DFT results

Task: estimate the PBE0-D3(BJ) result for the gas-phase reaction GaH2(OtBu) → GaH(OtBu) + H (remark: not checked against measurements).
Answer: bond dissociation enthalpy (BDE) at 298 K 314.8 kJ mol⁻¹ and entropy of reaction at 298 K and 1 bar 119 J/(mol K)

Task: estimate the DFT (LDA) result for Zn-Zr co-doped wurtzite GaN with 8.33% Zn and 8.33% Zr on the cation sites (stress-free, one quasi-random Ga40Zn4Zr4N48 cell, uniform polarization reversal through the layered hexagonal structure) (remark: not checked against measurements).
Answer: polarization reversal barrier 355.8 meV per formula unit, energy difference between the reversed and initial states at fixed dopant positions -0.5 meV per formula unit and half the switched polarization along c 128.8 μC cm⁻²

Task: estimate the transition-state theory with Eckart tunneling on r2SCAN-D4//ωB97X-D3(BJ) result for the gas-phase reaction WF6 + HOSiH2OSiH2OH → W(OSiH2OSiH2OH)F5 + HF (second reactant: a molecular model of a pair of neighbouring silanols; surface modeled: silica) (remark: not checked against measurements; a proton relay through the neighboring OH wasn't searched, and can be far lower).
Answer: log₁₀ of the rate coefficient in cm³ molecule⁻¹ s⁻¹ at 100 °C in the high-pressure limit -21.6, log₁₀ of the rate coefficient in cm³ molecule⁻¹ s⁻¹ at 200 °C in the high-pressure limit -20.3, log₁₀ of the rate coefficient in cm³ molecule⁻¹ s⁻¹ at 300 °C in the high-pressure limit -19.5 and log₁₀ of the rate coefficient in cm³ molecule⁻¹ s⁻¹ at 400 °C in the high-pressure limit -18.9

Q: What does PBEsol + Boltzmann transport with a constant mean free path give for In2RhBa [Cmcm] (r2SCAN structure, axes a < c < b) (remark: not checked against measurements)?
A: The three-axis-averaged transverse orbital Δρ/ρ(0) at Bℓ = 100 T nm (ℓ the mean free path) is 2.6 %, the three-axis-averaged transverse orbital Δρ/ρ(0) at Bℓ = 1000 T nm (ℓ the mean free path) is 58 %, the orbital LMR at B × MFP = 100 T nm (mean of three axes) is 1.2 % and the orbital LMR at B × MFP = 1000 T nm (mean of three axes) is 17 %.

Q: What does B2GP-PLYP-D3(BJ)//ωB97X-D3(BJ) give for the gas-phase dissociative ionization e⁻ + GeMe(NH2)3 → GeMe(NH2)2 + NH2⁺ + 2 e⁻ (remark: not checked against measurements)?
A: The E_th (thermochemical, 0 K) is 14.82 eV.

Task: estimate the ωB97X-D3(BJ) result for gaseous SiCl2(OtBu) (name: (tert-butoxo)dichlorosilicon).
Answer: shortest distance from the central silicon atom to a ligand chlorine atom 2.047 Å, longest center-to-ligand Si–Cl distance 2.067 Å, d(Si–O) 1.618 Å, Cl–Si–Cl interatomic angle 108 degrees, smallest angle between Si–Cl and Si–O bonds at the same Si atom 106 degrees and widest Cl–Si–O angle 112 degrees

Task: estimate the dielectric-dependent r2SCAN hybrid on r2SCAN geometries result for substitutional Fe on the Ga site at a pure-edge threading dislocation (b = a) in GaN [P6_3mc] (Burgers vector 1/3⟨11-20⟩, line along [0001], glide plane (1-100), core structure: 5/7 ring, one defect per 10.4 Å of line) (remark: the same calculation in r2SCAN missed its lab check in Si).
Answer: binding energy of the defect to the dislocation, positive for attraction, Fermi level 51% of the way from VBM to CBM, charge state +1 at the core vs 0 in the bulk 0.91 eV

Task: estimate the HSE06 ΔSCF on r2SCAN+rVV10 geometries result for a C atom (bonded to 3 H and Al) of intact adsorbed AlMe2Cl on bare AlN(10-10) (coverage 1.08 per nm²) (remark: its lab check passed, but had no case like this; at best metastable, as a reacted form is lower).
Answer: C 1s XPS binding energy referred to the vacuum level of the surface before adsorption and calibrated to a single measured peak 288.76 eV

Task: estimate the r2SCAN+rVV10 result for the reaction O-H* + AlMe3 → O-AlMe2* + CH4 (AlMe3 = trimethylaluminium) at a full inhibitor layer of acetic acid (bound by AcOH + OH* → C2H3O2* + H2O; 5.4 per nm²) on amorphous Al2O3 with 7.2 OH per nm² (1.11 nm² cell) (remark: not checked against measurements; one patch of a glass that a learned potential made; the reference layer relaxed to a lower form; the slab has a lower form).
Answer: E(adsorbed products) − E(separated reactants) -0.52 eV and energy of the separated products relative to the separated reactants -1.99 eV

Task: estimate the DFT (r2SCAN) result for a Ga atom (bonded to 4 O; 3.25 Å from the defect) at interstitial H (charge +1; as a hydroxyl; nearest metals Zn at 2.4 Å, Zn at 2.5 Å, Ga at 2.6 Å, In at 2.7 Å and In at 2.8 Å) in amorphous mixed oxide of indium, gallium and zinc in the atomic proportions 4:2:3 (remark: not checked against measurements; a learned potential made the glass; without the cell's charged background, about 0.2 eV higher per unit of positive charge; with the core hole its sign may differ).
Answer: Ga 1s XPS binding energy shift (initial-state approximation) referenced to the mean of all Ga sites in the defect-free film 0.27 eV and ΔE_B(Ga 1s, initial state) with respect to the same site in the defect-free cell 0.07 eV

Q: What does LAK on r2SCAN geometries give for an O atom (bonded to 1 In, 1 Ga and 2 Zn; 3.42 Å from the defect) at an O vacancy holding one H (charge -1; as H on metal; the missing O was bonded to 1 In, 2 Ga and 1 Zn; nearest metals Ga at 1.8 Å, In at 2.0 Å, In at 2.2 Å, Zn at 2.5 Å and In at 3.2 Å) in amorphous mixed oxide of indium, gallium and zinc in the atomic proportions 1:2:1 (remark: such values missed their lab check; a learned potential made the glass; the structure isn't a minimum in HSE06; metals trap two of the electrons, and in HSE06 such forms are almost never as stable as charge +1)?
A: The C_Q(¹⁷O) is 1.28 MHz.

Q: What does r2SCAN+rVV10 give for GaEt3 adsorbed on Mo(110), with half a layer of O in threefold hollows (2×1) (coverage 0.89 per nm², intact) (remark: at best metastable, as a reacted form is lower in r2SCAN+rVV10)?
A: The net atoms-in-molecules (Bader) charge on the adsorbate is 0.02 e and the change in surface work function due to the adsorbate is -0.32 eV.

Q: What does harmonic transition-state theory on r2SCAN+rVV10//rev-vdW-DF2 give for the bond scission of adsorbed CH2C(CH)CH2O that gives CH2C(C)CH2O* and H* on ruthenium (10-15) (remark: the same calculation in rev-vdW-DF2 missed its lab check on barriers)?
A: The log10 k_fwd (s⁻¹) at 200 °C is 13.0, the log10 k_fwd (s⁻¹) at 300 °C is 13.1, the log10 k_fwd (s⁻¹) at 400 °C is 13.1 and the log₁₀(k_−1/s⁻¹), reverse step, per site with θ = 1 for each reacting adsorbate, T = 300 °C is 5.4.

Q: What does optB88-vdW//rev-vdW-DF2 give for the reaction CH3NC(CH3)NCH2* + O* → CH3NC(CH3)NCH* + OH* on the Co(0001) surface (remark: not checked against measurements)?
A: The reaction energy relative to isolated adsorbed species, without coadsorbate interactions is 0.14 eV.

Task: estimate the r2SCAN+rVV10//rev-vdW-DF2 result for the reaction CCN* → C2* + N* on Al/Co-terminated CoAl(110) (remark: not checked against measurements; the program warned about an electronic state; the slab's lower magnetic state isn't used).
Answer: reaction energy relative to isolated adsorbed species, without coadsorbate interactions -0.52 eV

Task: estimate the hybrid DFT (HSE06) result for Ti adatom on a freestanding 2H-WSe2 monolayer (remark: the same atoms are lower as another defect; such values missed their lab check).
Answer: transition level ε(+1/0) measured from the VBM 1.37 eV, transition level ε(+1/0) measured down from the CBM 0.71 eV, ε(+1/0) vs. vacuum -4.11 eV, transition level ε(0/-1) measured from the VBM 2.36 eV, transition level ε(0/-1) measured down from the CBM -0.28 eV and ε(0/-1) vs. vacuum -3.12 eV

Task: estimate the a collision-limit estimate on ωB97M(2)//PBE0-D3(BJ) result for the gas-phase reaction LaPh3 → LaPh2 + Ph (remark: not checked against measurements).
Answer: maximum possible log10 k∞ at 200 °C, k∞ in s⁻¹ -17.1, maximum possible log10 k∞ at 300 °C, k∞ in s⁻¹ -10.8 and maximum possible log10 k∞ at 400 °C, k∞ in s⁻¹ -6.4

Task: estimate the DFT (r2SCAN) result for an O atom (bonded to 1 In, 1 Ga and 1 Zn at 1.83 to 2.07 Å) in amorphous InGaZnO4 (defect-free, quenched sample 4) (remark: such values missed their lab check; a learned potential made the glass).
Answer: C_Q(¹⁷O) 4.71 MHz and EFG tensor asymmetry 0.32

Task: estimate the r2SCAN on r2SCAN+rVV10 geometries result for a C atom (in C2H3O2; bonded to 3 H and C) of reacted acetic acid (split into C2H3O2 (on Zr) and H (on O)) on hydroxylated monoclinic ZrO2(-111) surface (4.5 bridging OH/nm²) (coverage 0.75 per nm²) (remark: other products may be lower).
Answer: ground-state Bader charge of C -0.10 e, Bader charge on core-ionised C, counting the hole's positive charge -1.15 e and ΔN_Bader of the adsorbate (core-hole state minus ground state, overestimates charge transfer) 0.15

Q: What does PBE0-D3(BJ)//ωB97X-D3(BJ) give for the gas-phase dissociation PdCl2(PMe3) → PdCl2 + PMe3 (remark: not checked against measurements)?
A: The BDE(0 K) is 3.07 eV.

Task: estimate the ωB97X-D3(BJ) result for gaseous IrBr(CO)3⁺ (doublet, cation of: bromotricarbonyliridium).
Answer: zero-point vibrational energy (ZPVE) 0.721 eV, lowest harmonic vibrational frequency 59 cm^-1 and highest harmonic frequency ω_max 2340 cm^-1

Q: What does HSE06 on r2SCAN geometries (VASP) give for C_Ga at the (111) intrinsic stacking fault in GaAs [F-43m] (charge +1, relative to its site in the bulk on the polar fault's lower-energy side) (remark: not checked against measurements; uncertain by about 0.005 eV from the potential step across the fault)?
A: The relative energy of the site with local hexagonal stacking 0.4 Å from the fault midplane on the cation-face side is 0.002 eV, the site energy at 2.9 Å from the fault center toward the anion face (hexagonal stacking) is 0.055 eV and the relative energy of the site with local cubic stacking 3.7 Å from the fault midplane on the cation-face side is -0.030 eV.

Q: What does r2SCAN+rVV10 give for a free-standing (101) film of 6 cation layers cut from rutile (P42/mnm) SnO2 (with 1 × (O added as a peroxide) on each face per 27 Å² cell) (remark: not checked against measurements)?
A: The mean interplanar spacing of cation planes 1 and 2 over both film surfaces, indexed from each surface inwards is 2.629 Å, the mean interplanar spacing of cation planes 2 and 3 over both film surfaces, indexed from each surface inwards is 2.661 Å and the mean interplanar spacing of cation planes 3 and 4 over both film surfaces, indexed from each surface inwards is 2.652 Å.

Q: What does harmonic transition-state theory on r2SCAN+rVV10//rev-vdW-DF2 give for the reaction Ni(tmeda)* → Ni* + tmeda* on Ni(111) (tmeda: tetramethylethylenediamine) (remark: the same calculation in rev-vdW-DF2 missed its lab check on barriers; DFT didn't follow the whole path)?
A: The log10 k_fwd (s⁻¹) at 200 °C is -3.6, the log10 k_fwd (s⁻¹) at 300 °C is -0.7, the log10 k_fwd (s⁻¹) at 400 °C is 1.3 and the log₁₀(k_−1/s⁻¹), reverse step, per site with θ = 1 for each reacting adsorbate, T = 300 °C is 8.0.